We ran PBE0 on Ba2F2Te2Zn in P-4m2 and found that its lowest optical-branch frequency at the BZ center (negative for an imaginary mode) is 61.58 cm⁻¹.
When the scandium titanium tin nitride ScTiSnN in P-3m1 is calculated with PET-OMAD-S (machine-learned potential), the bulk modulus is 120 GPa.
We ran DFT-PBEsol on Lu2BiAsO8 in C2 and found that its εs is 19.8.
When Gd2BiO2 in I4/mmm (+1% uniaxial strain along [001], other dimensions held) is calculated with DFT (r2SCAN), the lowest optical-branch frequency at the BZ center (negative for an imaginary mode) is 52.55 cm⁻¹.